Simulation summary

Formula; Symmetry; Method; Bi 6s PDOS per atom integrated over occupied states; Occupied Bi 6s band centre relative to the VBM [eV]; Bi 6p PDOS per atom integrated over occupied states; Occupied Bi 6p band centre relative to the VBM [eV]; Sb 5s PDOS per atom integrated over occupied states; Occupied Sb 5s band centre relative to the VBM [eV]
Sr5Bi2Sb2; Cmce; r²SCAN+rVV10; 1.8; -9.92; 4.9; -1.32; 1.8; -9.35